Simulation summary

Within r2SCAN meta-GGA, a Ga atom (neighbours O at 1.81, 1.83, 1.87 and 1.87 Å; nearest metal Ga at 3.04 Å) in low-density a-InGaZnO₄ model with ρ = 5.24 g·cm⁻³ (defect-free quenched configuration #5) (remark: not checked against measurements; a learned potential made the glass) is found to have an initial-state Ga 1s core-level binding energy shift relative to the Ga average in the defect-free film of 0.18 eV.